{"compound": "Al2AsBi(11-20) slab", "space_group": "R3m", "system": "6.4 Å thick", "method": "PBE", "surface energy σ [J m⁻²]": 0.47}